First-principles data

## Ca2PtN2 (space group I4/mmm, no. 139)
r2SCAN shifted to the HSE06 gap results
no(589 nm): 3.94
nc(589 nm): 7.08

## K2LiLuAs2 (space group Ibam, no. 72)
r2SCAN + SOC results
spin-orbit-induced spin splitting in the valence band: 0.00 meV
valence-band spin-splitting coefficient α: 0.00 eV Å
conduction-band spin splitting Δc: 0.00 meV
spin-splitting coefficient αCB: 0.00 eV Å

## Ti4NiPd (space group P4/mmm, no. 123)
r²SCAN results
Ti–Ni nearest-neighbor distance: 2.61 Å
Ti–Pd nearest-neighbor distance: 2.73 Å

## TiPd8Sn2 (space group C2/m)
r²SCAN results
DOS at EF: 0.46 per eV per atom

## CrPd9Te2 (space group P4/mmm)
r²SCAN results
magnetization M: 0.00 μ_B/atom

## CuScSn2S5 (space group Cmc2_1, no. 36)
r²SCAN results
cell volume per atom: 22.4 A^3/atom

## Fe2Co (space group I4/mmm)
r²SCAN results
resistivity–mean free path product along the worst axis: 11.4 ×10⁻¹⁶ Ω m²
current spin polarisation P: 70 %

## Rb2VI5Br (space group Fmm2, no. 42)
HSE results
calculated electronic band gap: 0.37 eV